DFT results

Crystal; Space group; Functional; Result
Cs4PdGe2O7; P-1; r2SCAN; "mean Cs Bader volume 36.3 Å^3; mean Pd Bader volume 22.1 Å^3; mean Ge Bader volume 8.3 Å^3; mean O Bader volume 17.5 Å^3"
BiS4ScTl2; P2/m; r²SCAN+rVV10; "mean Tl Bader volume 28.7 Å^3; mean Bi Bader volume 21.2 Å^3; mean Sc Bader volume 10.6 Å^3; mean S Bader volume 27.5 Å^3"
BiF11Pb2; Ibam; r2SCAN; "mean Pb Bader volume 12.6 Å^3; mean Bi Bader volume 15.7 Å^3; mean F Bader volume 14.9 Å^3"
IrRuSnZn; F-43m; r2SCAN; "mean Ru Bader volume 16.5 Å^3; mean Ir Bader volume 19.3 Å^3; mean Zn Bader volume 10.4 Å^3; mean Sn Bader volume 13.9 Å^3"
Sr2ScPd4Sb3; P-4m2; r2SCAN; "mean Sr Bader volume 19.4 Å^3; mean Sc Bader volume 13.1 Å^3; mean Pd Bader volume 24.1 Å^3; mean Sb Bader volume 27.3 Å^3"
InMgSc; P3m1; r2SCAN; "mean Sc Bader volume 14.2 Å^3; mean Mg Bader volume 9.0 Å^3; mean In Bader volume 43.2 Å^3"
ClNbSe; R3m; r²SCAN+rVV10; "mean Nb Bader volume 14.2 Å^3; mean Se Bader volume 25.8 Å^3; mean Cl Bader volume 22.9 Å^3"
Cu3F12Li4Na; Im-3; r2SCAN; "mean Na Bader volume 8.8 Å^3; mean Li Bader volume 2.8 Å^3; mean Cu Bader volume 9.3 Å^3; mean F Bader volume 12.6 Å^3"
Ga2InSc2; P4/mbm; r2SCAN; "mean Sc Bader volume 12.6 Å^3; mean In Bader volume 26.7 Å^3; mean Ga Bader volume 23.7 Å^3"
InLi3O6Rh2; C2/m; r2SCAN; "mean Li Bader volume 3.1 Å^3; mean In Bader volume 11.2 Å^3; mean Rh Bader volume 11.8 Å^3; mean O Bader volume 12.4 Å^3"
Y2ScRhGa3Si2; Amm2; r2SCAN; "mean Y Bader volume 15.2 Å^3; mean Sc Bader volume 11.7 Å^3; mean Rh Bader volume 21.8 Å^3; mean Ga Bader volume 17.2 Å^3; mean Si Bader volume 24.6 Å^3"
InP2Pd7Te2; I4/mmm; r2SCAN; "mean Pd Bader volume 17.4 Å^3; mean In Bader volume 15.0 Å^3; mean P Bader volume 16.4 Å^3; mean Te Bader volume 26.3 Å^3"